HSE06 run on NbCoMo4 (space group #35) (remark: doubtful: a missing or small moment may come from starting with too little spin, or none) finished: volume = 14.8 Å³ per atom
HSE06 run on PbZrO3 (space group P21/m), at 8 GPa finished: calculated VBM–CBM gap = 3.78 eV
HSE06 run on lanthanum oxytelluride (space group #139) finished: calculated VBM–CBM gap = 2.78 eV
LDA run on Co4GaAl3 (space group #47) (remark: doubtful: it includes the strain energy of another functional's geometry) finished: ΔEf = -0.55 eV atom⁻¹
rVV10 run on AsS2 (space group #12) (remark: without LO-TO splitting) finished: highest Γ-point phonon frequency = 448 cm-1
SCAN+rVV10 run on KCdF2Br (space group #123) finished: hole eff. mass (directional harmonic avg.) = 0.656 m0
PBEsol+DMFT run on CoNi2Ga (space group #123), -1% strain applied along the [001] axis finished: largest paramagnetic-state d-shell local moment at long times = 1.211 μB, maximum short-time (τ = 0) d-shell moment = 1.683 μB, quasiparticle mass enhancement = 3.220
PBEsol run on Mg2Hg2Se3S (space group #6) finished: polycrystalline transverse sound velocity = 1.628 km s⁻¹, Debye temperature (elastic) = 182.9 K